DFT results

r2SCAN+rVV10 gives Co3Ag in Pm-3m a magnetic moment per atom of 1.41 Bohr magnetons per atom.
r2SCAN+rVV10 gives the (0 1 0) surface plane of TaWMo₂Si₈ in No. 35 (t_film = 7.9 Å) a vacuum work function of 4.52 eV.